DFT results

Cl penetration into Al₃Sc(111) (Al/Sc termination), 1.1 Cl atoms/nm², from its most stable site on the surface to that 2.15 to 4.3 Å deep; rev-vdW-DF2 (remark: not checked against measurements; the saddle leads to a state with a displaced host atom); pre-exponential factor at 300 °C: 7.6e+11 s⁻¹